Simulation summary

hybrid DFT (HSE06) predicts that CuGe3Se4 [R-3m, no. 166] has a calculated band gap of 0.00 eV.
hybrid DFT (HSE06) predicts that VAsO4 [Cmcm, no. 63] has a calculated band gap of 3.17 eV.
DFT (r2SCAN) predicts that Ra3H [P6322, no. 182] has a theoretical density of 5.60 g cm⁻³, an energy relative to competing phases of 63 meV per atom, a cohesion energy of 1.82 eV/atom and a density of states at the Fermi level of 0.51 per eV per atom.
hybrid DFT (HSE06) predicts that vysotskite (palladium(II) sulfide) [P42/m, no. 84] has a magnetic moment per atom of 0.00 Bohr magnetons per atom.
DFT (r2SCAN) gives AgCu2Hf3 [P4/nmm, no. 129] a bulk elastic modulus of 131 GPa.
DFT (r2SCAN) gives Ba2Sc8In2Si2O3 [I4/mmm] a theoretical density of 4.67 g cm⁻³, an energy relative to competing phases of 26 meV per atom, a cohesion energy of 5.01 eV/atom and a density of states at the Fermi level of 0.63 per eV per atom.
DFT (r2SCAN) predicts that GaBiTeO6 [P-31c, no. 163] has a modulus of rigidity (G) of 70 GPa and an elastic modulus of 181 GPa.
DFT (r2SCAN) gives Bi4Gd2O9 [Ibam, no. 72] a volume of 17.2 Å³ per atom.
DFT (r2SCAN) gives VTi4C4N [I4/m, no. 87] a largest site-resolved magnetic moment of 0.66 μB, a saturation magnetization of 0.00 T, an unsigned degree of spin polarisation at E_F of 0.00 % and a ferromagnetic stabilization energy relative to the lowest competing magnetic order of -24 meV per magnetic atom.
DFT (r2SCAN) gives NiCa [R-3m, no. 166] a theoretical density of 3.32 g cm⁻³, an energy relative to competing phases of -3 meV per atom, a cohesion energy of 3.48 eV/atom and a density of states at the Fermi level of 0.65 per eV per atom.
r²SCAN+rVV10 predicts that MgAgSiTe3 [C2/m, no. 12] has a volume of 29.2 Å³ per atom.
RPBE predicts that the (100) surface of Ga8Al7Ge2SiAs14 [Fmm2] has a RPBE-calculated nitrogen adsorption energy ΔE_N* of 0.24 eV.
hybrid DFT (HSE06) predicts that Sn2Hf [P6222, no. 180] has a theoretical density of 10.36 g cm⁻³ and an energy relative to competing phases of -20 meV per atom.
r²SCAN+rVV10 predicts that In2SiSe3 [P-1, no. 2] has a magnetic moment per atom of 0.00 Bohr magnetons per atom.
DFT (r2SCAN) predicts that the AlY3O6(21-34) surface [R-3, no. 148] has a semi-local DFT electron affinity (EA) of 0.11 eV and an ionization potential (semilocal DFT) of 5.39 eV.
DFT (r2SCAN) predicts that TcTa15LaBa7O48 [P3, no. 143] has a formation enthalpy of -3.21 eV/atom.